Calculated properties

compound & space group & method & result & lab value \\
\hline
Hg$_{3}$Li & P6$_{3}$/mmc & DFT-PBEsol & volume 20 Å³/atom & - \\
Hg8Cd7PtO16 & C2/m & DFT-r2SCAN & bulk modulus 60 GPa & - \\
PdSO3 & P21/m & the RPA on parting layers (on PBEsol's orbitals, with r2SCAN+rVV10's spacing and relaxation) & exfoliation energy by the RPA 15.2 meV/Å² & - \\
Bi$_{3}$O$_{6}$Y & R$\bar{3}$ & DFT-r2SCAN & net moment 0.0 μB/atom & - \\
CdCu$_{2}$Se$_{2}$SnTe$_{2}$ & Fmm2 & DFT-r2SCAN & density 5.86 g/cm³; energy above competing phases 30 meV/atom; cohesive energy 3.06 eV/atom & - \\
magnesium triflate & R$\bar{3}$ & r2SCAN+U, scaled to measurement & energy of Mn²⁺'s emission from r2SCAN+U 1.99 eV & - \\
sodalite-type tetracalcium trialuminate & - & DFT-r2SCAN & density 2.59 g/cm³; energy above competing phases 38 meV/atom; cohesive energy 6.19 eV/atom & density 2.5 g/cm³ (sodalite type, single crystal, directly measured density) \\
ecandrewsite (zinc metatitanate) & - & G₀W₀@r2SCAN (with r2SCAN's spin-orbit coupling added) & computed excess of the least direct gap over the band gap by G0W0 with spin-orbit coupling 0.02 eV & - \\